First-principles data

| compound | space group | system | method | result |
|---|---|---|---|---|
| rhombohedral Sr<sub>2</sub>IrPt | R3m | - | SevenNet-l3i5 (machine-learned potential) | volume 35.4 Å³ per atom |
| hexagonal Ba<sub>5</sub>Ga<sub>5</sub>Sn | P-6m2 | Al<sub>Sn</sub>, 1/4 substitution | r2SCAN | lattice constant a 6.009 Å; lattice constant c 10.97 Å; mean distance from the doped site to its 5 nearest neighbours 3.518 Å; change in volume per atom 0.093 % |
| Ti4CuGa5 | P4/m | (110) surface, 17.5 Å film | PET-OMat-S (machine-learned potential) | surface energy 1.82 J/m² |
| monoclinic Y<sub>4</sub>SiAsS<sub>2</sub> | P2/m | Sn<sub>Si</sub>, 1/4 substitution | LDA | density of states within about 0.4 eV of the Fermi level 0.249 states/eV per atom |